compound; symmetry; theory; result
Rb₂CuBr₅; P4/mmm; r2SCAN+rVV10; energy of formation -1.13 eV per atom
MgGeTeO₆ (0001); P312; r2SCAN meta-GGA; ionization potential 7.00 eV
YU₂Ni₉; R3̄m; r2SCAN meta-GGA; "density 10.98 g/cm³; energy above competing phases -3 meV/atom; cohesive energy 5.03 eV/atom; states at Fermi level 0.78 per eV per atom"
AgMgInSe₃; Cm; HSE06 with spin-orbit coupling where it matters, at 300 K; density-of-states mass of the holes in HSE06 2.23 mₑ
PtAlO₄; I4₁md; r2SCAN meta-GGA; "free path beyond which half of the heat is carried at 300 K by the Boltzmann equation in r2SCAN 138.8 nm; share of the heat-carrying phonons' scattering that is by four-phonon collisions at 300 K by the Boltzmann equation in r2SCAN 2.0 %; rise in the lattice thermal conductivity in r2SCAN at 300 K with one isotope of each element 0.76 %"
La₂GdSi₂ (100); P4/mbm; r2SCAN meta-GGA; work function 2.73 eV
CaBi₂O₄; C2/m; Boltzmann equation in r2SCAN+rVV10; "share of the lattice thermal conductivity that is tunnelling between modes at 300 K by the Boltzmann equation in r2SCAN 6.92 %; ratio of the best direction's lattice thermal conductivity to the worst's at 300 K by the Boltzmann equation in r2SCAN 2.33; lattice thermal conductivity in its worst direction at 300 K by the Boltzmann equation in r2SCAN 2.72 W/(m K); mean width of the phonons, as a share of their frequency, at 300 K by the Boltzmann equation in r2SCAN 3.27 %; mean lattice thermal conductivity at 300 K by the Boltzmann equation in r2SCAN 4.10 W/(m K)"
Lu2TeO6; P42/mnm; HSE06 hybrid DFT; lattice thermal conductivity in its best direction at 300 K by the Boltzmann equation in HSE06 14.87 W/(m K)